crystal; symmetry; functional; result
Ge3Y3Zn; C2/m, #12; r²SCAN; "n(Y 4d) per atom summed over filled states 2.2; mean energy of the filled yttrium 4d states measured from the Fermi level -2.24 eV; n(Zn 3d) per atom summed over filled states 9.9; mean energy of the filled zinc 3d states measured from the Fermi level -7.83 eV; n(Ge 4s) per atom summed over filled states 1.4; mean energy of the filled germanium 4s states measured from the Fermi level -8.87 eV"
Nb6RuAl; Pm-3; r²SCAN; "n(Nb 4d) per atom summed over filled states 4.2; mean energy of the filled niobium 4d states measured from the Fermi level -2.12 eV; n(Ru 4d) per atom summed over filled states 7.2; mean energy of the filled ruthenium 4d states measured from the Fermi level -2.70 eV; n(Al 3p) per atom summed over filled states 2.2; mean energy of the filled aluminum 3p states measured from the Fermi level -2.74 eV"
Ag2BaO4Si; I222, #23; r²SCAN; "n(O 2p) per atom summed over filled states 5.2; barycentre of the filled part of the O 2p band referenced to the valence band edge E_v -3.85 eV"
GeLiNd; P-62m, #189; r²SCAN; "n(Nd 5d) per atom summed over filled states 2.1; mean energy of the filled neodymium 5d states measured from the Fermi level -1.74 eV; n(Ge 4s) per atom summed over filled states 1.4; mean energy of the filled germanium 4s states measured from the Fermi level -7.72 eV; n(Ge 4p) per atom summed over filled states 3.4; mean energy of the filled germanium 4p states measured from the Fermi level -1.45 eV"
GaPd2Sc; P63/mmc, #194; r²SCAN; "n(Sc 3d) per atom summed over filled states 1.6; mean energy of the filled scandium 3d states measured from the Fermi level -2.26 eV; n(Pd 4d) per atom summed over filled states 9.3; mean energy of the filled palladium 4d states measured from the Fermi level -3.52 eV; n(Ga 4s) per atom summed over filled states 1.3; mean energy of the filled gallium 4s states measured from the Fermi level -6.72 eV"
Ba2HfS4; I4/mmm; r2SCAN+rVV10; "n(Ba 5p) per atom summed over filled states 6.0; barycentre of the filled part of the Ba 5p band referenced to the valence band edge E_v -12.14 eV; n(Hf 5d) per atom summed over filled states 2.8; n(S 3p) per atom summed over filled states 5.1; barycentre of the filled part of the S 3p band referenced to the valence band edge E_v -1.79 eV"
Al2Ni3Zn2; R-3m, #166; r²SCAN; "n(Ni 3d) per atom summed over filled states 9.0; mean energy of the filled nickel 3d states measured from the Fermi level -2.07 eV; n(Zn 3d) per atom summed over filled states 10; mean energy of the filled zinc 3d states measured from the Fermi level -7.19 eV; n(Al 3p) per atom summed over filled states 2.6; mean energy of the filled aluminum 3p states measured from the Fermi level -4.00 eV"
weberite-type La3NbO7; Pnma, #62; r²SCAN; "n(La 5d) per atom summed over filled states 1.1; barycentre of the filled part of the La 5d band referenced to the valence band edge E_v -2.04 eV; n(La 4f) per atom summed over filled states 0.2; barycentre of the filled part of the La 4f band referenced to the valence band edge E_v -1.05 eV; n(Nb 4d) per atom summed over filled states 2.5; barycentre of the filled part of the Nb 4d band referenced to the valence band edge E_v -3.42 eV"
C6H4CdN4S2; P21/m, #11; r2SCAN+rVV10; "n(H 1s) per atom summed over filled states 0.6; barycentre of the filled part of the H 1s band referenced to the valence band edge E_v -6.25 eV; n(S 3p) per atom summed over filled states 4.3; barycentre of the filled part of the S 3p band referenced to the valence band edge E_v -2.13 eV"
F5K4Tl; I4/m, #87; r²SCAN; "n(K 3p) per atom summed over filled states 6.0; barycentre of the filled part of the K 3p band referenced to the valence band edge E_v -11.59 eV; n(Tl 6s) per atom summed over filled states 1.8; barycentre of the filled part of the Tl 6s band referenced to the valence band edge E_v -2.86 eV; n(Tl 6p) per atom summed over filled states 0.5; barycentre of the filled part of the Tl 6p band referenced to the valence band edge E_v -2.65 eV"
N4Sc2TiZr; P2/m, #10; r²SCAN; "n(N 2p) per atom summed over filled states 4.2; mean energy of the filled nitrogen 2p states measured from the Fermi level -4.66 eV"
RbSb; P21/c, #14; r2SCAN+rVV10; "n(Rb 4p) per atom summed over filled states 6.0; barycentre of the filled part of the Rb 4p band referenced to the valence band edge E_v -12.09 eV; n(Sb 5s) per atom summed over filled states 1.7; barycentre of the filled part of the Sb 5s band referenced to the valence band edge E_v -8.62 eV; n(Sb 5p) per atom summed over filled states 3.9; barycentre of the filled part of the Sb 5p band referenced to the valence band edge E_v -1.77 eV"
Y2TiPt4Si3; P-4m2; r²SCAN; "n(Si 3p) per atom summed over filled states 3.0; mean energy of the filled silicon 3p states measured from the Fermi level -4.01 eV"
Cr2O8PaRb; C2/m, #12; r²SCAN; "n(Rb 4p) per atom summed over filled states 6.0; barycentre of the filled part of the Rb 4p band referenced to the valence band edge E_v -10.60 eV; n(Cr 3d) per atom summed over filled states 3.9; barycentre of the filled part of the Cr 3d band referenced to the valence band edge E_v -5.07 eV; n(Pa 6d) per atom summed over filled states 1.6; barycentre of the filled part of the Pa 6d band referenced to the valence band edge E_v -5.16 eV"
CoInSb; F-43m, #216; r²SCAN; "n(Co 3d) per atom summed over filled states 8.1; mean energy of the filled cobalt 3d states measured from the Fermi level -1.36 eV; n(In 5s) per atom summed over filled states 1.2; mean energy of the filled indium 5s states measured from the Fermi level -5.80 eV; n(In 5p) per atom summed over filled states 2.0; n(Sb 5s) per atom summed over filled states 1.5"
AcOPRh; P4/nmm, #129; r²SCAN; "n(P 3p) per atom summed over filled states 3.5; mean energy of the filled phosphorus 3p states measured from the Fermi level -4.50 eV; n(O 2p) per atom summed over filled states 4.6; mean energy of the filled oxygen 2p states measured from the Fermi level -3.96 eV"
SrAgGe; Imm2; r²SCAN; "n(Ag 4d) per atom summed over filled states 9.8; mean energy of the filled silver 4d states measured from the Fermi level -5.47 eV; n(Ge 4s) per atom summed over filled states 1.7; mean energy of the filled germanium 4s states measured from the Fermi level -8.69 eV; n(Ge 4p) per atom summed over filled states 3.6; mean energy of the filled germanium 4p states measured from the Fermi level -2.57 eV"
AgAl11O17; Cmcm, #63; r²SCAN; "n(Ag 4d) per atom summed over filled states 10; barycentre of the filled part of the Ag 4d band referenced to the valence band edge E_v -0.97 eV; n(Al 3p) per atom summed over filled states 0.7; barycentre of the filled part of the Al 3p band referenced to the valence band edge E_v -4.17 eV; n(O 2p) per atom summed over filled states 5.2; barycentre of the filled part of the O 2p band referenced to the valence band edge E_v -3.07 eV"
Cu4Sb2Sr; P42/mnm, #136; r²SCAN; "n(Cu 3d) per atom summed over filled states 9.8; mean energy of the filled copper 3d states measured from the Fermi level -3.11 eV; n(Sb 5s) per atom summed over filled states 1.7; mean energy of the filled antimony 5s states measured from the Fermi level -9.83 eV; n(Sb 5p) per atom summed over filled states 4.3; mean energy of the filled antimony 5p states measured from the Fermi level -3.15 eV"
GeRhTa; Pnma, #62; r²SCAN; "n(Ta 5d) per atom summed over filled states 4.0; mean energy of the filled tantalum 5d states measured from the Fermi level -2.75 eV; n(Rh 4d) per atom summed over filled states 8.3; mean energy of the filled rhodium 4d states measured from the Fermi level -3.25 eV; n(Ge 4s) per atom summed over filled states 1.3; mean energy of the filled germanium 4s states measured from the Fermi level -10.17 eV"
NbTa2Ti; Fm-3m, #225; r²SCAN; "n(Ti 3d) per atom summed over filled states 2.8; mean energy of the filled titanium 3d states measured from the Fermi level -1.31 eV; n(Ta 5d) per atom summed over filled states 4.0; mean energy of the filled tantalum 5d states measured from the Fermi level -1.64 eV; n(Nb 4d) per atom summed over filled states 4.4; mean energy of the filled niobium 4d states measured from the Fermi level -1.73 eV"
AlAuNiZr; P63mc, #186; r²SCAN; "n(Zr 4d) per atom summed over filled states 3.1; mean energy of the filled zirconium 4d states measured from the Fermi level -2.69 eV; n(Ni 3d) per atom summed over filled states 8.9; mean energy of the filled nickel 3d states measured from the Fermi level -2.16 eV; n(Au 5d) per atom summed over filled states 9.5; mean energy of the filled gold 5d states measured from the Fermi level -5.98 eV"
La2Pd3ZnGa4; P-4m2; r²SCAN; "n(Zn 3d) per atom summed over filled states 9.9; mean energy of the filled zinc 3d states measured from the Fermi level -7.40 eV; n(Ga 4s) per atom summed over filled states 1.2; mean energy of the filled gallium 4s states measured from the Fermi level -6.43 eV; n(Ga 4p) per atom summed over filled states 2.2; mean energy of the filled gallium 4p states measured from the Fermi level -2.49 eV"
CuPtTiZn; F-43m, #216; r²SCAN; "n(Ti 3d) per atom summed over filled states 3.0; mean energy of the filled titanium 3d states measured from the Fermi level -2.32 eV; n(Pt 5d) per atom summed over filled states 9.0; mean energy of the filled platinum 5d states measured from the Fermi level -4.02 eV; n(Cu 3d) per atom summed over filled states 9.7; mean energy of the filled copper 3d states measured from the Fermi level -3.26 eV"
SrCrAmO4; I4mm; r2SCAN+U; "n(Cr 3d) per atom summed over filled states 4.1; barycentre of the filled part of the Cr 3d band referenced to the valence band edge E_v -2.82 eV; n(Am 6d) per atom summed over filled states 1.2; barycentre of the filled part of the Am 6d band referenced to the valence band edge E_v -3.79 eV; n(Am 5f) per atom summed over filled states 6.2; barycentre of the filled part of the Am 5f band referenced to the valence band edge E_v -0.80 eV"
AlBaHPb; P3m1, #156; r2SCAN+rVV10; "n(Ba 5p) per atom summed over filled states 6.0; barycentre of the filled part of the Ba 5p band referenced to the valence band edge E_v -13.69 eV; n(Al 3p) per atom summed over filled states 2.2; barycentre of the filled part of the Al 3p band referenced to the valence band edge E_v -3.51 eV; n(Pb 6s) per atom summed over filled states 1.5; barycentre of the filled part of the Pb 6s band referenced to the valence band edge E_v -8.64 eV"
Nd3Zn11; Immm, #71; r²SCAN; "n(Nd 5d) per atom summed over filled states 3.1; mean energy of the filled neodymium 5d states measured from the Fermi level -2.05 eV; n(Zn 3d) per atom summed over filled states 10; mean energy of the filled zinc 3d states measured from the Fermi level -7.42 eV"
C16H19ClFN; P-1, #2; r2SCAN+rVV10; "n(Cl 3p) per atom summed over filled states 5.7; barycentre of the filled part of the Cl 3p band referenced to the valence band edge E_v -0.27 eV; n(F 2p) per atom summed over filled states 5.4; barycentre of the filled part of the F 2p band referenced to the valence band edge E_v -4.55 eV"
Na2S6U2Zr; C2/m, #12; r²SCAN; "n(U 6d) per atom summed over filled states 2.1; n(U 5f) per atom summed over filled states 3.0; mean energy of the filled uranium 5f states measured from the Fermi level -0.78 eV; n(Zr 4d) per atom summed over filled states 2.6; n(S 3p) per atom summed over filled states 4.7; mean energy of the filled sulfur 3p states measured from the Fermi level -3.87 eV"
BiLa4SnTe2; P2/m, #10; r2SCAN+rVV10; "n(Sn 5p) per atom summed over filled states 3.0; mean energy of the filled tin 5p states measured from the Fermi level -1.32 eV; n(Bi 6s) per atom summed over filled states 1.6; mean energy of the filled bismuth 6s states measured from the Fermi level -10.76 eV; n(Bi 6p) per atom summed over filled states 3.7; mean energy of the filled bismuth 6p states measured from the Fermi level -2.22 eV"
AlAu6Ba2In; C2/m, #12; r²SCAN; "n(In 5p) per atom summed over filled states 2.7; mean energy of the filled indium 5p states measured from the Fermi level -3.00 eV; n(Al 3p) per atom summed over filled states 2.7; mean energy of the filled aluminum 3p states measured from the Fermi level -3.45 eV"
C15 YIr2; Fd-3m; r²SCAN; "n(Y 4d) per atom summed over filled states 2.1; mean energy of the filled yttrium 4d states measured from the Fermi level -2.97 eV; n(Ir 5d) per atom summed over filled states 8.0; mean energy of the filled iridium 5d states measured from the Fermi level -3.04 eV"